DFT results

DFT-r2SCAN gives Ba2VS3F2 (Pnma) an other spins edge below the valence band top of 1.19 eV and an other spins edge above the conduction band bottom of 0.66 eV.

DFT-r2SCAN gives Ba6Pd2PtAg (R3, No. 146) a states at the Fermi level per eV per atom of its element (Ba 5d) of 0.68, a states at the Fermi level per eV per atom of its element (Pd 4d) of 0.059, a states at the Fermi level per eV per atom of its element (Pt 5d) of 0.059 and a states at the Fermi level per eV per atom of its element (Ag 4d) of 0.014.

r²SCAN+rVV10 shifted to the HSE06 gap gives C4H4O2N2 (P2_1/c, No. 14) an onset of direct absorption at 1 per μm of 2.87 eV, a theoretical onset above band gap of 0.04 eV, an onset of direct absorption at 10 per μm of 2.88 eV, a direct absorption at 589 nm of 0.00 per μm and an efficiency of an ideal solar cell 0.5 μm thick by direct absorption of 6.1 %.

r²SCAN+rVV10 gives ScH2Cl (R-3m) an energy above hull of 0.0 meV/atom, a cohesive energy of 3.83 eV/atom and a density of 2.87 g/cm³.

r²SCAN+rVV10 predicts that Cs3CaNp3S8 (R-3m, No. 166) has a nearest neighbours (Np–S) of 2.73 Å, a nearest neighbours (Ca–S) of 2.84 Å and a nearest neighbours (Cs–S) of 3.48 Å.

DFT-r2SCAN predicts that Sc2Re3Si4 (P4_12_12, No. 92) has a nearest neighbours (Re–Si) of 2.41 Å and a nearest neighbours (Sc–Si) of 2.70 Å.

When TlAgTe2 (phase not stated) is measured, the band gap is 0.6 eV. DFT-HSE06 gives TlAgTe2 (P4/nmm, No. 129) a theoretical band gap of 0.00 eV.

r²SCAN+U gives α-Li3CrF6 a net moment of 0.00 μB/atom.

r²SCAN+rVV10 gives Cs2US3 (C2/m, No. 12) a nearest neighbours (U–S) of 2.74 Å and a nearest neighbours (Cs–S) of 3.26 Å.

DFT-r2SCAN predicts that Mg2GaSi (P2_1/m, No. 11) has a permittivity at 633 nm (ε1) of 21 and a permittivity at 633 nm (ε2) of 14.

DFT-r2SCAN predicts that Ca4Cu3Au (Pmm2, No. 25) has a theoretical band gap of 0.00 eV.

DFT-r2SCAN predicts that LaLu3S6 (P2_1/m, No. 11) has an electron density of states mass of 0.75 m_e, an effective density of conduction states at 300 K of 1.6e+19 per cm³, a distance to the next conduction band of 0.65 eV, a hole mass of 0.64 m_e, a hole density of states mass of 0.79 m_e and an effective density of valence states at 300 K of 1.8e+19 per cm³.